Simulation summary

According to r²SCAN, Ti2Nb3Sn2 in C2/m has a ΔEf of -0.24 eV atom⁻¹.

According to r²SCAN, KCu2VS4 in Ama2 has a m*_DOS (electrons) of 5.6 m_e, an effective density of states at the conduction band edge at 300 K of 3.3e+20 cm^-3, an energy difference between the first and second conduction bands of 0.00 eV, a mh* of 1.7 m_e, a hole DOS mass mdh of 2.4 m_e and a VB effective density of states at 300 K of 9.6e+19 cm^-3.

According to r2SCAN+rVV10, K2AsP2 in Fmmm has a hole mass along the b-axis of 0.46 m_e, a hole effective mass along the a axis of 0.62 m_e and a hole effective mass along [001] of 2.2 m_e.

At the r²SCAN level, CuGeAsSe in R3m shows a ΔEf of -0.19 eV atom⁻¹.

According to r²SCAN, Ba2BiV3O11 in P21/c has a calculated VBM–CBM gap of 3.51 eV.

At the r²SCAN level, ZnSiAs2 in R3m shows a zinc electric field gradient (Vzz) of 6.50 ×10²¹ V/m², an electric field gradient asymmetry η at the zinc nucleus of 0.00, a magnitude of CQ(Zn) of 19.2 MHz, a max. NQR freq. (Zn) of 5.75 MHz, a silicon electric field gradient (Vzz) of -3.42 ×10²¹ V/m² and an electric field gradient asymmetry η at the silicon nucleus of 0.00.

According to r²SCAN, La8Ru3Rh in Cm has a ⟨V_Bader⟩(La) of 35.9 Å³, a ⟨V_Bader⟩(Ru) of 34.2 Å³ and a ⟨V_Bader⟩(Rh) of 34.6 Å³.

According to r²SCAN, LaMg2P2 in P-3m1 has a ħω_p of 3.51 eV, a root mean square (RMS) electron velocity on the Fermi surface of 5.73 ×10⁵ m/s, a ρλ of 23.2 ×10⁻¹⁶ Ω m², a minimum plasma energy ħω_p of 0.75 eV, an ωp,max of 4.26 eV and a ρλ product along the best axis of 15.7 ×10⁻¹⁶ Ω m².

At the r2SCAN+U level, MgCoSn2V3(PO4)6 in P1 shows a 3d-projected electron count per V site in the occupied bands of 3.0, a vanadium 3d band centre (filled states only, valence band top at zero) of -2.99 eV, a 3p-projected electron count per P site in the occupied bands of 1.0, a phosphorus 3p band centre (filled states only, valence band top at zero) of -6.82 eV, a 2p-projected electron count per O site in the occupied bands of 5.0 and an oxygen 2p band centre (filled states only, valence band top at zero) of -4.64 eV.

At the r2SCAN+rVV10 level, Cs3CePu2Se6 in C2/m shows an atomic volume of 34.1 Å3/atom.

At the r²SCAN level, La2ScAlO in P4/mmm shows an unscreened free-electron (Drude) plasma energy of 2.62 eV, a minimum unscreened ħω_p over polarizations of 2.37 eV, a first (lowest) plasmon energy of 8.74 eV, an αs (opaque sample) of 43 %, a fraction of daylight transmitted by a 10-nm-thick film of 24 % and a spectral extent of optical hyperbolicity of 0.00 eV.

At the r²SCAN level, V5Zn in C2/m shows a reflectance dip wavelength of 500 nm and a R at the reflectance dip of 53 %.

According to r²SCAN, TiWMnFe in F-43m has a closest Ti–Fe contact distance of 2.57 angstrom, a closest Ti–Mn contact distance of 2.57 angstrom and a closest W–Mn contact distance of 2.57 angstrom.

According to r²SCAN, Fe5Si3 in P63/mcm has a reflectance at 450 nm of 44 %, a reflectance at 550 nm of 49 %, a reflectance at 633 nm of 51 % and a reflectance at 650 nm of 51 %.

According to r²SCAN, Cs3BaPb2F9 in P-3m1 has a 5p-projected electron count per Cs site in the occupied bands of 5.9, a cesium 5p band centre (filled states only, valence band top at zero) of -7.69 eV, a 5p-projected electron count per Ba site in the occupied bands of 5.9, a barium 5p band centre (filled states only, valence band top at zero) of -10.77 eV, a 6s-projected electron count per Pb site in the occupied bands of 1.9 and a lead 6s band centre (filled states only, valence band top at zero) of -5.09 eV.

According to r²SCAN, Mn2Au8Ga in C2/m has a maximum spin moment within an atomic sphere of 4.26 μ_B.